Simulation summary

Crystal & Symmetry & Method & Density [g/cc] & Decomposition energy ΔE$_{d}$ (compound minus competing phases) [meV per atom] & Cohesive energy of the solid [eV per atom] & measured \\
\hline
Sr$_{2}$MgO$_{2}$Cl$_{2}$ & I4/mmm & r2SCAN+rVV10 & 4.06 & 23 & 5.00 & - \\
MnRe2O8 & P-3m1 & r2SCAN+rVV10 & 5.32 & 20 & 5.68 & MnRe2O8 (phase not stated): density 5.12 g/cm³ \\